{"formula": "monoclinic Sr₂GaP₂O₈F₂", "sg": "No. 14", "case": "+1.5% biaxial strain in the (001) plane", "xc": "r2SCAN+D3(BJ)-ATM", "strain energy [meV atom⁻¹]": 2.723, "⟨σ∥⟩ (tension positive) [GPa]": 2.233}
{"formula": "full-Heusler ZrRu₂Sn", "xc": "LDA", "bulk modulus [GPa]": 224}